DFT results

[hybrid DFT (HSE06)] CsCuCdS2 in Cmme: cell length a = 6.669 angstrom, length of lattice vector b = 14.36 angstrom, c-axis length = 5.867 angstrom, crystal density = 4.410 g/cc, mean nearest-neighbour distance = 2.529 angstrom, average distance from Cs to its 18 nearest neighbors = 4.045 angstrom